Calculated properties

VHf₂Ge₂ (P4/mbm)
functional: DFT (PBEsol)
Debye temperature from elastic constants: 388.5 K

CrCs₄Te₄(110) surface (I4̄2m), 15.9 Å thick film
functional: DFT (PBEsol)
net spin moment: 0.2 μ_B/atom

CaLa2Pt2 (P4/mbm), (100) surface, 11.9 Å film
functional: HSE06 hybrid DFT
theoretical energy band gap: 0.0 eV

AlAuCa (P31m), neutral gold on the calcium site, 27-atom host supercell
functional: r2SCAN meta-GGA
avg. 1NN radial relaxation around the defect (+ outward, − inward): -0.068 Å
maximum atomic displacement in the host lattice: 0.326 Å